| crystal | space group | case | theory | remark | result | experiment |
|---|---|---|---|---|---|---|
| tetragonal TiNb2Ga2 | #127 | tantalum dopant on a titanium site (Ta_Ti), 1/6 substitution | r²SCAN+SOC | - | density of states within about 0.4 eV of the Fermi level 0.666 states/eV per atom | - |
| tetragonal Hf4Ni3P8 | #115 | selenium dopant on a phosphorus site (Se_P) (site 3 of 4), 6.25% Se substitution | r2SCAN | - | density of states within about 0.4 eV of the Fermi level 0.396 states/eV per atom | - |
| Sb2AsS2 | C2/m | Fe substituting for Sb (3-fold site), 1 in 12 | rVV10 | doubtful: the average over energy may be far from the value at the Fermi level itself, and can even change the other way | density of states within about 0.4 eV of the Fermi level 0.164 states/eV per atom; spin polarisation near the Fermi level -18.47 % | - |
| tetragonal cobalt distannide (CoSn2) | #140 | tantalum dopant on a tin site (Ta_Sn), 1/16 substitution | PBEsol | - | density of states within about 0.4 eV of the Fermi level 0.555 states/eV per atom | - |
| monoclinic La4RhIn | #15 | - | PBEsol | - | density of states within about 0.4 eV of the Fermi level 1.057 states/eV per atom; shear modulus (Hill average) 13.94 GPa; Young's modulus (Hill average) 37.10 GPa; Poisson's ratio (Hill average) 0.331; longitudinal speed of sound in a polycrystal 2.736 km/s; transverse speed of sound in a polycrystal 1.375 km/s | - |
| tetragonal Hf3Si2 | #127 | gold dopant on a silicon site (Au_Si), 1/12 substitution | PBEsol | - | density of states within about 0.4 eV of the Fermi level 0.693 states/eV per atom | - |
| tetragonal Ti2Ag | #139 | - | vdW-DF-cx | - | density of states within about 0.4 eV of the Fermi level 0.817 states/eV per atom | - |
| Hf3Ti3Si4 | Amm2 | - | SOGGA | - | density of states within about 0.4 eV of the Fermi level 0.683 states/eV per atom; energy of mixing from Hf3Si2 and Ti3Si2 in the P4/mbm structure 32.48 meV/atom | - |
| orthorhombic Cr2NiB2 | #71 | cobalt dopant on a nickel site (Co_Ni), 1/7 substitution | r²SCAN+rVV10 | - | density of states within about 0.4 eV of the Fermi level 0.593 states/eV per atom | - |
| monoclinic La2PSe | #15 | - | HSE06 | - | density of states within about 0.4 eV of the Fermi level 0.321 states/eV per atom | - |
| orthorhombic TiNiCu4Al2 | #47 | biaxial ε_∥ = +1% on (010) ≡ {100}_tet | LDA | - | density of states within about 0.4 eV of the Fermi level 0.567 states/eV per atom | - |
| trigonal ScTiSnN | #164 | neutral scandium vacancy (V_Sc), 32-site supercell | BEEF-vdW | - | density of states within about 0.4 eV of the Fermi level 0.570 states/eV per atom | - |
| L10 AuCu | P4/mmm | - | PBEsol | - | density of states within about 0.4 eV of the Fermi level 0.294 states/eV per atom; shear modulus (Hill average) 38.66 GPa; Young's modulus (Hill average) 107.9 GPa; elastic constant C11 211.8 GPa; elastic constant C12 149.4 GPa; elastic constant C13 163.0 GPa | AuCu (fcc, Fm-3m): Young's modulus = 102.97 GPa (polycrystal) |
| orthorhombic LaUW2B8 | #38 | - | r2SCAN | - | density of states within about 0.4 eV of the Fermi level 0.352 states/eV per atom; spin polarisation near the Fermi level 33.74 %; largest spin moment on one atom 1.762 μB | - |
| tetragonal BaNiRuGe2 | #119 | iron dopant on a ruthenium site (Fe_Ru), 1/5 substitution | r2SCAN | - | density of states within about 0.4 eV of the Fermi level 0.384 states/eV per atom | - |
| Nb2In | I4/mmm | V substituting for Nb, 1 in 18 | PBEsol | - | density of states within about 0.4 eV of the Fermi level 0.904 states/eV per atom | - |
| rhombohedral Ti2V3Fe | #166 | - | PBEsol | - | density of states within about 0.4 eV of the Fermi level 1.095 states/eV per atom | - |
| tetragonal CaLa3In12 | #123 | neutral antisite indium on the lanthanum sublattice (In_La) (site 2 of 2), 32-site supercell | PBEsol | - | density of states within about 0.4 eV of the Fermi level 0.498 states/eV per atom | - |
| monoclinic Hf2Pt3Se5Te5 | #8 | - | HSE06+D3(BJ) | - | density of states within about 0.4 eV of the Fermi level 0.187 states/eV per atom | - |
| monoclinic Pd6CuAg3Sb2 | #8 | - | PBEsol | - | density of states within about 0.4 eV of the Fermi level 0.385 states/eV per atom; energy of mixing from Pd3Ag2Sb and Pd3Cu2Sb in the Cmmm structure 11.81 meV/atom | - |
| ZrNbMoN3 | P-3m1 | Sn substituting for Mo, 1 in 8 | r²SCAN+D3(BJ) | - | density of states within about 0.4 eV of the Fermi level 0.379 states/eV per atom | - |
| cubic Zr2AgS4 | #227 | nitrogen dopant on a sulfur site (N_S), 1/32 substitution | r²SCAN-L | - | density of states within about 0.4 eV of the Fermi level 0.394 states/eV per atom | - |
| monoclinic Ta2PdSe6 | #12 | neutral palladium vacancy (V_Pd), 45-site supercell | rVV10 | - | density of states within about 0.4 eV of the Fermi level 0.300 states/eV per atom | - |
| trigonal Fe5Ge | #164 | neutral antisite iron on the germanium sublattice (Fe_Ge), 36-site supercell | SOGGA | - | density of states within about 0.4 eV of the Fermi level 0.824 states/eV per atom; spin polarisation near the Fermi level -15.76 %; net spin moment of the cell 70.77 μB; largest spin moment on one atom 2.473 μB | - |